Within PBE, Mg3Cd3Zn6Se4S8 in Cm (remark: doubtful: it includes the strain energy of another functional's geometry) is found to have an E_mix (ref. MgCdZn2S4 and MgCdZn2Se4, both P3m1) of 3.599 meV per atom.